DFT results

r2SCAN run on Cs2AgPbCl6 (Fm-3m) finished: Poisson's ratio (Hill) = 0.329, longitudinal acoustic velocity (polycrystalline average) = 3.297 km/s, transverse sound velocity vt of the polycrystalline aggregate = 1.663 km/s, ΘD (elastic) = 177.0 K